DFT results

Task: estimate the PBEsol+DMFT result for tetragonal CoIrSc2 in I41/amd.
Answer: maximum dynamically screened moment of a d shell in the paramagnetic state 0.269 Bohr magnetons, max. d-shell μ_inst 1.431 Bohr magnetons and effective mass enhancement 1.422

Task: estimate the PBEsol+DMFT result for YCo2B2 in Fddd.
Answer: maximum dynamically screened moment of a d shell in the paramagnetic state 0.071 Bohr magnetons, max. d-shell μ_inst 1.405 Bohr magnetons and effective mass enhancement 1.161

Q: What does PBEsol+DMFT give for MoB in I41/amd (at 4 GPa)?
A: The maximum dynamically screened moment of a d shell in the paramagnetic state is 0.077 Bohr magnetons, the max. d-shell μ_inst is 1.714 Bohr magnetons and the effective mass enhancement is 1.078.

Q: What does PBEsol+DMFT give for A15 Nb3Ge?
A: The maximum dynamically screened moment of a d shell in the paramagnetic state is 0.147 Bohr magnetons, the max. d-shell μ_inst is 1.726 Bohr magnetons and the effective mass enhancement is 1.117.